Simulation summary

1. WC-type ZrTe (10-11)/SiC (110) (F-43m): r²SCAN+rVV10 shortest interatomic distance across the interface 2.22 Å, interface dipole -1.98 eV